InGaNAs(1 1 0) surface (Pmc2<sub>1</sub>), t<sub>film</sub> = 16.4 Å / HISS+SOC / computed smallest valence-to-conduction band gap at the same k-point 1.341 eV
Be<sub>2</sub>Y<sub>2</sub>SiO<sub>7</sub>(1 0 0) surface (P-42<sub>1</sub>m), t<sub>film</sub> = 10.9 Å / HISS / computed smallest valence-to-conduction band gap at the same k-point 6.269 eV
NaAgIn<sub>2</sub>Te<sub>4</sub> (I-42m) / HSE06 / computed smallest valence-to-conduction band gap at the same k-point 1.060 eV
hexagonal diamond Si (P6<sub>3</sub>/mmc) / HSE12s / computed smallest valence-to-conduction band gap at the same k-point 1.680 eV [measured: Si (Fd-3m): smallest direct gap = 3.3 eV (298 K)]
Cd<sub>2</sub>SSe (Pmmn) / N12-SX / computed smallest valence-to-conduction band gap at the same k-point 0.658 eV
MgSnZn<sub>2</sub>O<sub>4</sub>(0 1 0) surface (Cm), t<sub>film</sub> = 8.4 Å / HSE06 (remark: doubtful: the cells may differ in a second way, such as a distortion that only some of them made, so their differences needn't come from the stated change) / computed smallest valence-to-conduction band gap at the same k-point 1.938 eV
Pb3Sn2STe4 (R3m), (11-20) surface, 4.4 Å film / vdW-DF2 / computed smallest valence-to-conduction band gap at the same k-point 1.072 eV
SrGeF, (11-20) film, roughly 8 angstroms thick, using the ordered phase's crystallographic axes / HSE06 / computed smallest valence-to-conduction band gap at the same k-point 0.781 eV
CsBr<sub>3</sub> (R-3m) / HSE06 / computed smallest valence-to-conduction band gap at the same k-point 3.467 eV
KNa<sub>2</sub>VO<sub>4</sub>(1 0 0) surface (I-42m), t<sub>film</sub> = 11.5 Å / HSE06 / computed smallest valence-to-conduction band gap at the same k-point 5.090 eV
AlPSiS (P3m1), sheet, number of layers: 1 / rVV10 / computed smallest valence-to-conduction band gap at the same k-point 2.409 eV
YScO4 (Cm), (010) surface, 8.9 Å film / HISS / computed smallest valence-to-conduction band gap at the same k-point 4.700 eV
Cd<sub>5</sub>S<sub>3</sub>Se<sub>2</sub>(0 1 0) surface (Cm), t<sub>film</sub> = 6.3 Å / PBEsol / computed smallest valence-to-conduction band gap at the same k-point 1.625 eV
TlHClBr (Cm) / HLE17 / computed smallest valence-to-conduction band gap at the same k-point 5.025 eV
BaAgSeF(1 0 0) surface (P4/nmm), t<sub>film</sub> = 6.5 Å / HSE06 / computed smallest valence-to-conduction band gap at the same k-point 1.812 eV
Ga<sub>6</sub>Se<sub>5</sub>S (Cm), sheet, N = 2 layers / HSE06+D3(BJ) / computed smallest valence-to-conduction band gap at the same k-point 2.539 eV